According to PBEsol, Li replacing C in 3C-SiC (q = +1, 2S = 2, relaxed to a structure like Li_i + adjacent vacancy) (remark: from a small supercell, whose images affect the defect strongly; rough, as an atom is too loosely held to be harmonic; sensitive to a small gap between the defect's levels) has a stretching force constant between Li and C (the 3 nearest C among the neighbors of Li and of its starting site) of 3.7 eV/Å², a stretching force constant between Li and Si (the nearest Si among the neighbors of Li and of its starting site) of 5.0 eV/Å², a stretching force constant between Li and Si (the 2nd to 3rd nearest Si among the neighbors of Li and of its starting site) of 4.6 eV/Å², a stretching force constant between Li and Si (the 4th to 5th nearest Si among the neighbors of Li and of its starting site) of 3.3 eV/Å², a stretching force constant between Li and Si (the 6th nearest Si among the neighbors of Li and of its starting site) of 3.3 eV/Å² and a stretching force constant between Li and Si (the 7th nearest Si among the neighbors of Li and of its starting site) of -0.1 eV/Å².

At the HSE06 level, an O vacancy (charge +1; the missing O was bonded to 1 In, 2 Ga and 1 Zn; nearest metals In at 1.8 Å, Ga at 2.1 Å, Zn at 2.1 Å, Ga at 2.2 Å and In at 3.8 Å) in amorphous In-Ga-Zn oxide (In:Ga:Zn = 3:1:2) (remark: not checked against measurements; a learned potential made the glass; it may ionize in a larger cell) shows an energy relative to the mean of the two neighbouring charge states (positive if this form is never stable) of 0.76 eV.